When a surface Mo atom (bonded to 2 O and 10 Mo, and to Cl of the adsorbate; 1.1 Å below the adsorbate-free surface's top heavy atom; one of 2 alike) beside reacted Cl2 (split into 2 × Cl (on Mo)) on p(2×1)-O/Mo(110) (0.5 ML, threefold hollow) (surface coverage 0.89 nm⁻²) is calculated with RPBE ΔSCF on r2SCAN+rVV10 geometries (remark: other products may be lower), the molybdenum 3d5/2 electron binding energy below the Fermi level after calibration against a single experimental peak is 228.30 eV and the XPS chemical shift of Mo 3d5/2 from the substrate component is 0.40 eV.